With HSE06-D3(BJ)//r²SCAN+rVV10, we obtain for the etch reaction AgCl(s) + HI(g) → AgI(g) + HCl(g) of bulk solid AgCl (space group Fm-3m) (remark: only r2SCAN+rVV10 has a lab check's verdict) an overall ΔE per removed atom of 1.78 eV. With transition-state theory on r²SCAN+rVV10, we obtain for the reaction N-SiCl3* + NH2 → N-SiCl2(NH2)* + Cl (ligand's substitution by a radical; following N-H* + SiCl4 → N-SiCl3* + HCl; the grafted Si is bonded to one NH of the surface) on β-Si₃N₄(0001) with mixed NH₂ (6.0 per nm²) and NH (6.0 per nm²) termination (1.50 nm² cell) (remark: not checked against measurements; the products lie above the transition state) a log10 r (r in s⁻¹ per free site), from the gas phase at 1 Torr and 100 °C of 0.6, a log10 r (r in s⁻¹ per free site), from the gas phase at 1 Torr and 200 °C of 0.9, a log10 r (r in s⁻¹ per free site), from the gas phase at 1 Torr and 300 °C of 1.1, a log10 r (r in s⁻¹ per free site), from the gas phase at 1 Torr and 400 °C of 1.3, a common logarithm of the rate constant in s⁻¹ for going from the path's initial state over the barrier at 100 °C of 6.2 and a common logarithm of the rate constant in s⁻¹ for going from the path's initial state over the barrier at 200 °C of 7.3. With PBE0-D3(BJ)/SMD//B3LYP-D4, we obtain for Si–Si bond oxidation in SiF₃-SiH(SiH₃)₂ (Si cluster model) by aqueous HO₂⁻ (3 further explicit waters, etchant at 1 mol/L, a second alternative to the lowest path found, multistep oxidation) (remark: this method missed its lab check; rough, as a constrained structure stands in for a saddle) a free energy of activation ΔG_act (25 °C, max. rise from reactants or any prior minimum) of 59.6 kJ mol⁻¹. Calculations on the aqueous conversion of [In(CH2N5)2(OH)(H2O)3] (distorted octahedral, singlet, ligand bound by 2 ring N) to [In(CH2N5)(CH3N5)(OH)2(H2O)] (trigonal bipyramidal, singlet, ligand bound by 2 ring N, protonated at ring N) (balanced by liquid water; ligand, in any protonation state: 5-aminotetrazolate) with PBE0-D3(BJ)/SMD//B3LYP-D4 with no outer waters (remark: not checked against measurements) yield a standard Gibbs energy change at 25 °C of -4.5 kJ mol⁻¹.